Simulation summary

Task: estimate the r2SCAN+rVV10 result for a Rh dopant on a Mg site in tetragonal ordered Mg0.5Zn0.5Se (P-4m2) (chemically ordered alloy).
Answer: Bader charge of the Rh atom in charge state +2 0.41 e, Bader charge of the Rh atom in charge state +1 0.43 e, Bader charge of the Rh atom in charge state 0 0.44 e and Bader charge of the Rh atom in charge state -1 0.22 e

Q: What does r2SCAN+rVV10 give for a Rh dopant on a Ga site in tetragonal ordered Ga0.5Al0.5Sb (P-4m2) (chemically ordered alloy) (remark: this charge state isn't settled)?
A: The Bader charge of the Rh atom in charge state 0 is -0.44 e and the Bader charge of the Rh atom in charge state -1 is -0.47 e.

Q: What does r²SCAN give for Rh on Cu's site in Cu2O (Pn-3m) (remark: this charge state isn't settled)?
A: The Bader charge of the Rh atom in charge state 0 is 0.17 e.